DFT results

We ran r²SCAN+rVV10 on cubic Sc₆Ru₇Al₁₆ (space group Fm-3m, #225) and found that its magnetization M is 0.00 μ_B/atom.